Formula, Symmetry, Case, Functional, Result
Cr5Na9O10, P-3m1, -, r²SCAN, largest atomic moment 2.44 μB; magnetisation 0.00 T; size of the spin polarisation at Fermi level 0.00 %; lead of parallel spins over the best other order -14 meV per magnetic atom
K2Ag, I4/mcm, (101) surface, r²SCAN, surface energy 0.1 J/m2